First-principles data

Compound  Space group  System  Functional  Remark  Result
Co2La2PbSi  P4mm, No. 99  -  N12  -  V/N 21.3 A^3/atom
Ga2AlN2Sb  P3m1  -  vdW-DF-cx  -  calculated band gap Eg 0.00 eV
NbSiV  P4/nmm, No. 129  -  r2SCAN  -  D(E) averaged from about 0.2 eV below to about 0.2 eV above EF 0.508 states/eV per atom; isotropically averaged Drude plasma energy 4.131 eV; intraband plasma frequency ωp (E ∥ ab) 4.103 eV; Drude plasma energy ħω_p along the c axis 4.187 eV; orientation-averaged ρλ product 13.49 10⁻¹⁶ Ω m²; basal-plane resistivity scaling figure of merit (ρ0λ) 13.93 10⁻¹⁶ Ω m²
Sc4YN5  I4/m  -  PBEsol  -  V/N 11.8 A^3/atom
CaRuS6Sr2  I4/m, No. 87  -  PBEsol  -  elastic modulus C44 14.71 GPa; Poisson's ratio (Hill) 0.366; aggregate compressional wave velocity VP 5.010 km s⁻¹; isotropic aggregate VS 2.300 km s⁻¹; elastic Debye temperature θD 277.2 K
CaMg7O8  P3m1, No. 156  -  r2SCAN  -  CBM effective mass 0.37 m_e
CaCu4Pd  F-43m, No. 216  keeping the CaPdAg4 lattice  HSE06  -  calculated band gap Eg 0.00 eV
Ba2Ni3  P-3m1  -  PBEsol  -  lowest zone-centre optic mode frequency (negative when imaginary) 27.73 1/cm
SrRhO3  Imma  -  PBEsol  -  calculated band gap Eg 0.00 eV
AsCa2O7V  Cm, No. 8  +0.5% strain applied along the [100] axis  r2SCAN  without LO-TO splitting  highest phonon wavenumber at q = 0 (without LO–TO splitting) 934 1/cm
MoPd3Zn2  P4/mmm, No. 123  -  MACE-MPA-0 (machine-learned potential)  -  elastic modulus C44 93.43 GPa; Poisson's ratio (Hill) 0.312; aggregate compressional wave velocity VP 5.035 km s⁻¹; isotropic aggregate VS 2.629 km s⁻¹; elastic Debye temperature θD 358.0 K
CGeSi4Sn2  Cmm2, No. 35  -  PBEsol  -  formation energy 0.33 eV per atom